Calculated properties

underdense amorphous InGaZnO4 of density 5.53 g/cm³, O atom (neighbours Ga at 1.82 Å (which has 4 O), Ga at 1.83 Å (4 O), In at 2.10 Å (5 O)), defect-free, melt-quenched sample 8, broadened by 1 eV, energy scale aligned to the experimental peak of ZnO by r2SCAN with half a core hole (remark: not checked against measurements; a learned potential made the glass) → peak cross-section of the O K-edge absorption (1st of 2 peaks) 0.63 Mb, peak cross-section of the O K-edge absorption (2nd of 2 peaks) 1.29 Mb
amorphous In-Zn-O with In:Zn = 1:2, O atom (of a hydroxyl; neighbours Zn at 2.02 Å (which has 4 O), In at 2.16 Å (5 O), In at 2.34 Å (6 O); H at 1.010 Å; 1.01 Å from the defect) at interstitial H (charge +1; as a hydroxyl; nearest metals Zn at 2.4 Å, Zn at 2.6 Å, Zn at 2.6 Å, In at 2.7 Å and In at 2.8 Å), broadening width 1 eV, energies corrected to reproduce the experimental peak in ZnO by LAK with a full core hole on r2SCAN geometries (remark: not checked against measurements; a learned potential made the glass) → peak cross-section of the O K-edge absorption (1st of 2 peaks) 0.75 Mb, peak cross-section of the O K-edge absorption (2nd of 2 peaks) 1.63 Mb